DFT results

| Crystal | Space group | Case | Theory | Remark | Result |
|---|---|---|---|---|---|
| RhCl(PF3)2* dissociation into RhCl(PF3)* and PF3* on Rh(111) with 5.1 preadsorbed C2H5 per nm² | - | supercell area of 1.57 nm² | harmonic transition-state theory on optB88-vdW//rev-vdW-DF2 | the same calculation in rev-vdW-DF2 missed its lab check on clean surfaces' barriers; may be too fast, as any rise to the separated fragments isn't counted | log10 of the forward rate coefficient in s⁻¹ at 200 °C 10.1; log10 of the forward rate coefficient in s⁻¹ at 300 °C 10.5; log10 of the forward rate coefficient in s⁻¹ at 400 °C 10.8; base-10 logarithm of the reaction probability per incident gas molecule at 300 °C, if not blocked by the layer 0.0 |
| anatase cell of 8 TiO2 units with 1 Ga and 1 V occupying Ti positions | - | lowest-energy configuration found, relaxed to zero stress, space group P-42m | r²SCAN+rVV10 | not checked against measurements | maximum displacement d_max of O from its ideal site 0.07 angstrom |
| bare Ru(0001) | - | tricarbonyl(2,3-dimethylbutadiene)ruthenium adsorbed on a full inhibitor layer of acetylacetone (enol) (bound by Hacac → C5H7O2* + ½ H2; 2.5 per nm²), 1.57 nm² cell | transition-state theory on optB88-vdW//r²SCAN+rVV10 | not checked against measurements; it binds more strongly between the inhibitors; rates may be too high at low temperature; with estimated vibrations | molecular desorption activation energy from the local Arrhenius slope at 250 °C 0.83 eV; common logarithm of k_des in s⁻¹ for the molecularly adsorbed species leaving intact at 150 °C 8.6; common logarithm of k_des in s⁻¹ for the molecularly adsorbed species leaving intact at 250 °C 10.5; common logarithm of k_des in s⁻¹ for the molecularly adsorbed species leaving intact at 350 °C 11.7 |
| gaseous SF4 | - | name: sulfur tetrafluoride | ωB97M-V//ωB97X-D3(BJ) | - | F 2p contribution to the hole orbital after ionisation without geometry relaxation 59 %; S 3p contribution to the hole orbital after ionisation without geometry relaxation 19 %; S 3s contribution to the hole orbital after ionisation without geometry relaxation 19 %; rms radius of the orbital vacated by ionization without geometry relaxation 1.6 angstrom |
| non-crystalline In–Ga–Zn oxide with [In]:[Ga]:[Zn] = 5:1:3 | - | Zn atom (bonded to 4 O; 2.29 Å from the defect) at interstitial H (charge +1; as a hydroxyl; nearest metals Zn at 2.3 Å, In at 2.6 Å, In at 2.7 Å, In at 2.7 Å and Zn at 3.0 Å) | HSE06 on r²SCAN geometries | such values missed their lab check; a learned potential made the glass; the sign means little, as η is near 1 | ⁶⁷Zn quadrupolar coupling constant C_Q 15.8 MHz |
| 4H-SiC | - | S-on-C substitution (S_C), 4H, q = 0, C site (4 × Si at 1.88–1.90 Å) | r2SCAN | - | average Bader charge of 3 Si atoms 2.2 Å from the defect center 2.72 e; net atomic charge from Bader analysis for one Si atom 2.5 Å from the center of the defect 1.99 e; average Bader charge of 3 C atoms 3.1 Å from the defect center (lower-valued of 2 types at that distance) -2.80 e; C Bader charge averaged over 5 atoms of the type with the higher signed value among 2 types 3.1 Å from the defect center -2.73 e; average Bader charge of 4 C atoms 3.2 Å from the defect center -2.73 e |
| anion dissociation (SF3Cl⁻ → SF3 + Cl⁻, gas phase) | - | - | ωB97M-V//ωB97X-D3(BJ) | not checked against measurements | dissociation energy (T = 0 K) 1.05 eV |
| single phosphorus atom on the (100) face of copper | - | - | r²SCAN+rVV10 | this method missed its lab check on barriers | lowest-barrier direction's hop activation energy 1.167 eV |
| one F atom replacing one O atom in amorphous In-Ga-Zn oxide (In:Ga:Zn atomic ratio 10:1:1) | - | O site originally coordinated by three In at 2.01, 2.12 and 2.14 Å, Fermi level at the CBM, relative to ½F2 and ½O2 | DD-PBE0 | a learned potential made the glass; not checked against measurements; one site in one model | ΔE_f (charge +1) -1.12 eV; ΔE_f (charge -1) -0.04 eV |
| the reaction cyclo[CH(SiH3)CHCHCHCH]* → cyclo[CH(SiH2)CHCHCHCH]* + H* on Ni/Si-terminated NiSi(111) | - | - | harmonic transition-state theory on RPBE//rev-vdW-DF2 | no saddle, as the path falls straight to the products | log10 of the forward rate coefficient in s⁻¹ at 200 °C 7.0; log10 of the forward rate coefficient in s⁻¹ at 300 °C 8.1; log10 of the forward rate coefficient in s⁻¹ at 400 °C 8.8; log10 of the reverse rate constant in s⁻¹ at 300 °C, per site at unit coverages 2.9; log10 of the reactive sticking coefficient at 300 °C -6.8 |
| tetragonal WSi2 | I4/mmm, No. 139 | Ni diffusing by the vacancy mechanism, replacing silicon, paired with a vacancy on the Si sublattice, rich limits from elemental solids or vacancy formation energy falling to zero, secondary compounds ignored | RPBE on r²SCAN geometries | the same calculation in r2SCAN missed its lab check; may not be converged with the cell's size; a lower, disordered structure isn't counted; diffusion in real samples may be far faster | activation energy for diffusion including vacancy formation in the tungsten-rich limit 2.20 eV; activation energy for diffusion including vacancy formation in the silicon-rich limit 2.65 eV |
| tetragonal (P42/nmc) phase of HfO2 doped with Al on 6.25% of cation sites, with 1.56% of the O sites vacant for charge compensation | - | -1% biaxial strain relative to the polar phase's (111) plane, lowest-energy orientation for this phase, one Hf30Al2O63 SQS cell | r²SCAN+rVV10 | this method missed its lab check; the tetragonal cell is distorted, and is tetragonal only on average | film energy relative to the polar orthorhombic phase (Pca2_1) film 12.7 meV per formula unit |